Simulation summary

- Mg12SeS22 (space group No. 143), temperature: 300: Boltzmann equation in the hybrid HSE06 orientation-averaged phonon thermal conductivity at 300 K calculated with the HSE06 hybrid functional 2.31 W/(m·K), min. principal κ_L (300 K, BTE, HSE06) 1.98 W/(m·K), anisotropy factor κ_lat(max)/κ_lat(min) at T = 300 K from the BTE with the HSE06 hybrid functional 1.24, phonon ⟨Γ/ω⟩ at 300 K (HSE06, BTE) 2.09 %, HSE06 BTE fraction of phonon thermal conductivity arising from intermode tunneling at 300 K 27.19 %
- Ac4OsCI2 (space group No. 164), spin-orbit: if heavy: Eliashberg theory (on r2SCAN's linear response, with PBEsol's spin-orbit correction) r2SCAN superconducting transition temperature from isotropic Eliashberg theory including any spin-orbit correction 0.5 K, anisotropic Migdal–Eliashberg critical temperature T_c (r²SCAN, SOC-corrected where applicable) 0.9 K, r2SCAN electron-phonon coupling constant λ including any spin-orbit correction 0.47, Allen-Dynes logarithmic average frequency ω_ln (r2SCAN, any SOC correction included) 10.3 meV, Sommerfeld constant from r2SCAN with any spin-orbit coupling correction included 11.03 mJ/(mol K²), intrinsic London penetration depth from r²SCAN, with any correction for spin-orbit coupling 91 nm
- NiCu11Al8 (space group No. 166): r2SCAN calculated density 6.47 g cm⁻³, decomposition energy (negative if stable) 50 meV per atom, cohesion energy 4.05 eV/atom, electronic DOS g(E_F) 0.21 per eV per atom
- lead iron tantalate (Pb2FeTaO6) (space group No. 107): r2SCAN+U calculated density 9.32 g cm⁻³
- BaIr2Si2 (space group No. 14), (110) surface plane: r2SCAN work function 2.63 eV
- TlHf2V3O12 (space group No. 167): HSE06 calculated direct band gap 4.34 eV, calculated band gap with SOC 4.20 eV
- K4(O2)Cl2 (space group No. 139): r2SCAN+rVV10 rigidity modulus 11 GPa, Young's modulus 27 GPa
- ordered Mg0.8Cd0.2Se0.1S0.9 (space group No. 156): r2SCAN compression modulus 58 GPa
- HfRhBi (space group No. 186), without spin polarization: r2SCAN+rVV10 calculated density 12.98 g cm⁻³, cohesion energy 5.51 eV/atom, electronic DOS g(E_F) 0.068 per eV per atom
- Ba2Mg4BiSb3 (space group P-3m1), wavelength: 580, thickness: 500, diameter: 5, bias: 0, gap: HSE06, bands: semilocal: a photodiode's simulation (drift-diffusion, with HSE06's gap and AMSET on r2SCAN's bands) photodiode 3 dB bandwidth 8.19 GHz, quantum efficiency η at λ = 580 nm 100 %, bandwidth × quantum efficiency 8.19 GHz, photodiode saturation current density 624.3 A/cm²
- indium monosulfide (InS) (space group No. 62): DD-RSH-CAM with spin-orbit coupling calculated DD-RSH-CAM minimum direct gap minus fundamental gap 0.06 eV
- Sc2VMoC4 (space group No. 187): r2SCAN compression modulus 230 GPa
- copper gallium sulfide (CuGaS2) (space group No. 29), (010) surface plane: r2SCAN ionization energy 5.54 eV
- YWN3 (space group No. 15): HSE06 calculated bandgap energy 3.38 eV
- LiSrB2 (space group No. 139), (001) surface plane: r2SCAN+rVV10 surface energy per unit area 0.53 J/m²
- Sm3O3(PO4) (space group P21/c): r2SCAN rigidity modulus 40 GPa, Young's modulus 105 GPa
- NiMnF6 (space group No. 148): r2SCAN+U largest atomic magnetic moment 2.56 Bohr magnetons, saturation magnetization 0.64 T, energy of the lowest non-ferromagnetic order relative to the ferromagnetic state 5 meV per magnetic atom [expt.: saturation moment per atom = 0.569 μB (LiSbF6 type, 4.2 K, magnetization vs 1/H)]
- Na2NiO2 (space group Cmc21): r2SCAN+U calculated bandgap energy 2.32 eV
- PdPtSi (space group No. 189), (30-32) surface plane: r2SCAN surface energy per unit area 1.58 J/m²
- NbRe2B (space group Cmcm): r2SCAN formation enthalpy -0.44 eV/atom
- Bi6TeO12 (space group No. 148), temperature: 900, bands: hse06, carriers: electrons, doping: 19: perturbation theory (r2SCAN) high-frequency dielectric constant used as input to AMSET 5.5
- Li2Zr3N4 (space group No. 166): linear response in LDA largest Stoner product 0.34
- Cu2Ta4O11 (space group No. 167): r2SCAN+U calculated bandgap energy 2.27 eV
- MoTc2C2 (space group P63/mmc), (10-13) surface: r2SCAN surface energy per unit area 3.35 J/m²